{"compound": "C1 N3 Ti4", "space_group": "Pm-3m, cubic", "method": "GGA-PBEsol", "average DOS within approximately ±0.4 eV of the Fermi level [states/eV per atom]": 0.351, "Voigt–Reuss–Hill shear modulus [GPa]": 220.1, "Hill Young's modulus EH [GPa]": 528.6, "excess enthalpy over a mechanical mixture of Fm-3m TiN and Fm-3m TiC [meV per atom]": -28.04, "νH": 0.201, "speed of sound (longitudinal, polycrystalline) [km/s]": 10.43}